Calculations on an O atom (neighbours Zn at 1.98 Å (which has 4 O), In at 2.09 Å (5 O), In at 2.30 Å (6 O), In at 2.31 Å (5 O); 2.71 Å from the defect) at interstitial H (charge -1; as H on metal; nearest metals In at 1.8 Å, In at 2.6 Å, In at 2.7 Å, In at 3.0 Å and In at 3.1 Å) in amorphous ternary oxide containing indium and zinc in a mole ratio of 5 to 1 with LAK ΔSCF on r²SCAN geometries (remark: not checked against measurements; a learned potential made the glass; usually not the lowest form at this charge; without the cell's charged background, about 0.2 eV higher per unit of positive charge) yield an O 1s XPS binding energy shift vs. the mean over O atoms in the defect-free film of 0.10 eV.

With PBEsol ΔSCF on HSE06 geometries, we obtain for an O atom (bonded to 3 Al at 1.78 to 1.85 Å; 2.5 Å from the defect's centre; 0.7 Å into the amorphous Al2O3 from the interface) at interstitial H (charge -1; 0.3 Å into the amorphous SiO2 from the interface) in a stack of a-Al2O3-coated a-SiO2 (remark: atoms' shifts narrowly missed their lab check; one small model of the interface; includes a wider rearrangement of the stack; atoms move off their sites) an O 1s binding energy shift with respect to the same atom without the defect of -1.45 eV, an O 1s chemical shift due to initial-state effects, relative to the same atom in the defect-free system of -1.34 eV and an O 1s ΔBE, final-state part (with defect minus without, same atom) of -0.11 eV.

Calculations on an O atom (of a hydroxyl; neighbours Zn at 2.11 Å (which has 4 O), In at 2.22 Å (4 O), In at 2.26 Å (7 O); H at 0.967 Å; 0.97 Å from the defect) at interstitial H (charge -1; as a hydroxyl; nearest metals Ga at 2.4 Å, In at 2.5 Å, In at 2.6 Å, Zn at 2.7 Å and In at 3.0 Å) in amorphous InGaZnO_x (In/Ga/Zn molar ratio 2/1/1) with LAK ΔSCF on r²SCAN geometries (remark: a learned potential made the glass; it may ionize in a larger cell; metals trap two of the electrons, and in HSE06 such forms are almost never as stable as charge +1; without the cell's charged background, about 0.2 eV higher per unit of positive charge) yield an O 1s XPS binding energy shift vs. the mean over O atoms in the defect-free film of 0.73 eV.

Calculations on an O atom (bonded to 3 Al of the surface) of adsorbed atomic O on bare Al(111) slab (coverage 0.91 per nm²) with PBEsol ΔSCF on r²SCAN+rVV10 geometries (remark: not checked against measurements) yield an oxygen 1s core-electron binding energy shift (ΔCEBE) from O bonded to 2 H in gaseous H2O, after addition of the work function of the surface without adsorbate of -4.76 eV.

With PBEsol ΔSCF on r²SCAN geometries, we obtain for a gold dopant on a gallium site in monoclinic gallium oxide (charge 0, on the Ga site with 6 O at 1.94 to 2.07 Å, atom: O with 2 Ga at 1.79 to 1.86 Å, 2.5 Å from the defect) (remark: such values missed their lab check) an O 1s BE shift referenced to the same crystallographic site in the pristine host of -1.08 eV and an O 1s BE shift referenced to the mean over O sites in the pristine host of -1.30 eV.

With LAK ΔSCF on r²SCAN geometries, we obtain for an O atom (neighbours Zn at 2.00 Å (which has 4 O), Zn at 2.03 Å (4 O), In at 2.08 Å (4 O), In at 2.20 Å (5 O); 2.93 Å from the defect) at an O vacancy (charge 0; the missing O was bonded to 2 In and 2 Zn; nearest metals Zn at 1.8 Å, In at 1.9 Å, Zn at 2.2 Å, In at 2.5 Å and In at 2.9 Å) in amorphous InGaZnO_x (In/Ga/Zn molar ratio 2/1/2) (remark: not checked against measurements; a learned potential made the glass; it may ionize in a larger cell) an O 1s XPS binding energy shift vs. the mean over O atoms in the defect-free film of 0.43 eV.

Calculations on an O atom (in C4H13N2OSn; bonded to H and Sn; accepting an H bond from O, donating an H bond to O) of the adsorbed product of the step O-Sn(NMe2)3* + H2O → O-Sn(NMe2)2(OH)* + HNMe2 (earlier: Sn(NMe2)4 binds at O-H and loses NMe2 as HNMe2) on hydroxylated α-cristobalite SiO2(101) (single silanols, 4.9 OH/nm²) (coverage 0.61 per nm²) with r²SCAN ΔSCF on r²SCAN+rVV10 geometries (remark: not checked against measurements; the product may have lower forms) yield an EB(O 1s) − EB(O 1s of O bonded to 2 H in gas-phase H2O) of -2.16 eV, an initial-state contribution to the O 1s core-level shift relative to O bonded to 2 H in gas-phase H2O of 0.74 eV and an O 1s final-state shift (screening part only) vs. O bonded to 2 H in H2O(g) of -2.90 eV.

With LAK ΔSCF on r²SCAN geometries, we obtain for an O atom (bonded to 4 Hf at 2.12 to 2.40 Å; 4.1 Å into the monoclinic HfO2(010) from the electrode's outer plane) in a stack of monoclinic HfO2(010) between Mo(110) electrodes (remark: atoms' shifts narrowly missed their lab check; one small model of the interface; the shift's zero is unsure by a few tenths of an eV) a core-level shift (CLS) of O 1s from its mean binding energy in (010)-oriented monoclinic HfO2 between 3 and 5.5 Å from the metal of -0.06 eV.

Calculations on an O atom (bonded to S, and to Ru of the surface; one of 2 alike) of intact adsorbed MeSO3H on bare Ru(0001) slab (coverage 0.99 per nm²) with r²SCAN ΔSCF on r²SCAN+rVV10 geometries (remark: not checked against measurements; at best metastable, as a reacted form is lower) yield a core-level O 1s binding-energy shift (relative to O bonded to S in gaseous MeSO3H, after adding the adsorbate-free surface's work function) of -0.61 eV, an initial-state part of the O 1s shift (relative to O bonded to S in gaseous MeSO3H, after adding the adsorbate-free surface's work function) of 2.14 eV and a final-state (screening) part of the O 1s shift (relative to O bonded to S in gaseous MeSO3H, after adding the adsorbate-free surface's work function) of -2.75 eV.

Calculations on an O atom (neighbours Ga at 1.81 Å (which has 5 O), In at 2.06 Å (5 O), In at 2.10 Å (5 O); 2.47 Å from the defect) at interstitial H (charge -1; as H on metal; nearest metals Ga at 1.7 Å, In at 2.0 Å, Ga at 3.3 Å, In at 3.3 Å and In at 3.4 Å) in amorphous ternary oxide containing indium and gallium in a mole ratio of 1 to 1 with r²SCAN ΔSCF (remark: not checked against measurements; a learned potential made the glass; usually not the lowest form at this charge; without the cell's charged background, about 0.2 eV higher per unit of positive charge) yield an O 1s XPS binding energy shift vs. the mean over O atoms in the defect-free film of -0.68 eV.

With PBEsol ΔSCF on r²SCAN+rVV10 geometries, we obtain for an O atom (bonded to H and C, and to In of the surface) of intact adsorbed EtOH on clean InP(110) slab (coverage 0.68 per nm²) (remark: not checked against measurements) a core-level O 1s binding-energy shift (relative to O bonded to H and C in gaseous EtOH) of -0.81 eV.

With LAK ΔSCF on r²SCAN geometries, we obtain for an O atom (of a hydroxyl; neighbours Zn at 1.94 Å (which has 4 O), Zn at 1.97 Å (4 O), Zn at 2.09 Å (4 O); H at 1.015 Å; 1.02 Å from the defect) at interstitial H (charge +1; as a hydroxyl; nearest metals Zn at 2.4 Å, Zn at 2.5 Å, Zn at 2.5 Å, Zn at 2.5 Å and In at 2.6 Å) in amorphous ternary oxide containing indium and zinc in a mole ratio of 1 to 3 (remark: a learned potential made the glass; without the cell's charged background, about 0.2 eV higher per unit of positive charge) an O 1s XPS binding energy shift vs. the mean over O atoms in the defect-free film of 1.76 eV.

With r²SCAN ΔSCF on HSE06 geometries, we obtain for an O atom (bonded to 2 Si at 1.62 to 1.64 Å with an angle of 139°; 3.2 Å from the defect's centre; 1.6 Å into the amorphous SiO2 from the interface) at a Si dangling bond (backed by three Si, a centre of the Pb family) (charge -1; 1.2 Å into the Si from the interface) in a stack of model 2 of the SiO2/Si(001) interface (remark: atoms' shifts narrowly missed their lab check; one small model of the interface) an O 1s chemical shift from the average binding energy in the bulk-like region of the amorphous SiO2 in the absence of the defect of -1.38 eV.

With HSE06 ΔSCF on r²SCAN+rVV10 geometries, we obtain for an O atom (in a molecule with no bond to the surface; bonded to C; accepting an H bond from N) of intact adsorbed HCOOH on amorphous Si3N4 with 4.3 NH2 and 4.3 NH per nm² (coverage 0.86 per nm²) (remark: not checked against measurements; one small patch, and a learned potential made the glass; the surface is metastable, as it has a lower form; less sure, as electrons probably drifted into a level that the hole pulls down) an O 1s binding energy shift relative to O bonded to C in gas-phase HCOOH of -2.75 eV.

Calculations on an O atom (neighbours Ga at 1.89 Å (which has 5 O), In at 2.17 Å (6 O), In at 2.24 Å (6 O), In at 2.36 Å (6 O)) in a-InGaZnO4 obtained at a quenching rate of 3 K ps⁻¹ (defect-free, quenched sample 4) with HSE06 ΔSCF on r²SCAN geometries (remark: not checked against measurements; a learned potential made the glass) yield an O 1s XPS binding energy shift vs. the mean over O atoms in the defect-free film of 0.06 eV.

With HSE06 ΔSCF on r²SCAN geometries, we obtain for an O atom (neighbours Ga at 1.83 Å (which has 4 O), Zn at 1.94 Å (4 O), Zn at 2.02 Å (4 O); 3.4 Å from the defect) at an O vacancy (charge 0; the missing O was bonded to 1 Ga and 3 Zn; nearest metals Ga at 1.6 Å, Zn at 1.8 Å, Zn at 2.5 Å, Zn at 2.7 Å and Ga at 3.6 Å) in amorphous ternary oxide containing gallium and zinc in a mole ratio of 1 to 1 (remark: not checked against measurements; a learned potential made the glass) an O 1s XPS binding energy shift vs. the mean over O atoms in the defect-free film of -1.17 eV.